| Formula | Symmetry | Case | Theory | Remark | Result |
|---|---|---|---|---|---|
| Cu16Mg8Sn7MoTe32 | I-42m, No. 121 | - | r2SCAN+rVV10 | - | ρ_calc 5.50 g/cm3; cohesive energy (E_coh) 3.32 eV/atom |
| TbCoGa5 | P4/mmm, No. 123 | no spin | r2SCAN | - | V/N 16.9 Å³ per atom |
| orthorhombic calcium stannate | - | (010)-oriented surface | r2SCAN | - | specific surface energy 1.39 J m-2 |
| hexagonal antiperovskite Ba3SbN | - | - | r2SCAN | - | magnetic moment 0.00 μB per atom |
| PbSi7 | P-43m, No. 215 | - | r2SCAN+rVV10 | - | ρ_calc 3.81 g/cm3; energy above the convex hull of competing phases 174 meV per atom; cohesive energy (E_coh) 4.43 eV/atom; DOS at EF 0.02 per eV per atom |
| ZrSnO4 | Cmmm | (310) surface | r2SCAN | - | specific surface energy 1.46 J m-2 |
| Sr2BeO3 | Cmce, No. 64 | - | r2SCAN+rVV10 | - | bulk modulus 111 GPa |
| Sc3ReO | Pm-3m, No. 221 | (210)-oriented surface | r2SCAN | - | specific surface energy 1.57 J m-2 |
| Hg4CdSe5 | I-4m2, No. 119 | neutral Cd vacancy | r2SCAN+rVV10 | - | vacancy-induced Δμ_tot 0.00 μB |
| Hg3ZnSe4 | I-42m | - | r2SCAN | - | formation energy -0.40 eV/atom |
| V6FeNi | Pm-3 | (111) surface | r2SCAN | - | vacuum work function 3.94 eV |
| KSmGeSe4 | P2_1, No. 4 | (001)-oriented surface | r2SCAN+rVV10 | 4f levels left out | semi-local DFT electron affinity (EA) 2.13 eV; ionisation energy I at the semilocal level 4.16 eV |
| CaGa2S4 | Cccm | - | DD-RSH-CAM with spin-orbit coupling | - | calculated smallest vertical gap relative to the band gap Eg, both from DD-RSH-CAM 0.24 eV |
| Cu3Mo2O9 | P-1, No. 2 | neutral O vacancy | r2SCAN | - | vacancy-induced Δμ_tot 0.00 μB |
| MoRh16Pt7 | Cm | - | r2SCAN | - | ρ_calc 15.12 g/cm3; energy above the convex hull of competing phases 19 meV per atom; cohesive energy (E_coh) 5.59 eV/atom; DOS at EF 1.39 per eV per atom |
| Ho2Ir2Si | C2/c, No. 15 | - | r2SCAN | - | ρ_calc 12.73 g/cm3; energy above the convex hull of competing phases 30 meV per atom; DOS at EF 0.63 per eV per atom |
| Mg4Hg | I4/m, No. 87 | - | r2SCAN | - | rigidity modulus 13 GPa; E-modulus 35 GPa |
| orthorhombic europium orthosilicate | - | (011)-oriented surface | r2SCAN | - | specific surface energy 0.87 J m-2 |
| BaCaAg3 | Cmcm, No. 63 | - | PBEsol | - | magnetic moment 0.00 μB per atom |
| YbAu4 | I4/m, No. 87 | - | r2SCAN+rVV10 | - | magnetic moment 0.00 μB per atom |
| Cu2HfSn | P6_3/mmc, No. 194 | (10-13)-oriented surface | r2SCAN | - | vacuum work function 4.24 eV |
| BiSc4Te3 | I4/mmm, No. 139 | - | r2SCAN+rVV10 | - | bulk modulus 69 GPa |
| Ca8Mg8GeO4(AsO4)7F8 | C2, No. 5 | (201)-oriented surface | r2SCAN | may be polar | specific surface energy 0.77 J m-2 |
| SrNdCoO4 | I4mm | - | HSE06 | 4f levels left out | calculated smallest valence-to-conduction band separation at the same k-point 3.02 eV |
| Ag2CdSiTe4 | I-42m | - | HSE06+D3 | - | V/N 29.9 Å³ per atom |
| Y5NiS4 | C2/m | (101) surface | the study of adsorption in HSE06 (starting from r2SCAN's structures) | - | HSE06 ΔE_ads(H) -1.06 eV; CO adsorption energy (HSE06) -2.288 eV; HSE06 adsorption energy difference E_ads(H) − E_ads(CO) 1.23 eV |
| Sc3Mg2Os | Cmmm | - | r2SCAN | - | ρ_calc 4.97 g/cm3; energy above the convex hull of competing phases -10 meV per atom; cohesive energy (E_coh) 4.20 eV/atom; DOS at EF 0.32 per eV per atom |
| La2Pt4B | P21/m | - | r2SCAN | - | V/N 20.3 Å³ per atom |
| Hf3GaC | Cmcm, No. 63 | S interstitial defect | r2SCAN | with one C atom pushed out of its site, with the framework broken | S binding energy (one added atom) 0.17 eV |
| K2Zn3Se4 | Ibam, No. 72 | - | G₀W₀@r2SCAN (with r2SCAN's spin-orbit coupling added) | - | calculated Eg^dir (G0W0+SOC) 3.48 eV; calculated Eg,dir − Eg (G0W0+SOC) 0.02 eV |
| ZrZn2Ge2 | Cmcm, No. 63 | (151)-oriented surface | r2SCAN | - | specific surface energy 0.96 J m-2 |
| Ag7Ga5 | C2/m, No. 12 | - | r2SCAN+rVV10 | - | ρ_calc 9.17 g/cm3; energy above the convex hull of competing phases 40 meV per atom; cohesive energy (E_coh) 3.09 eV/atom; DOS at EF 0.27 per eV per atom |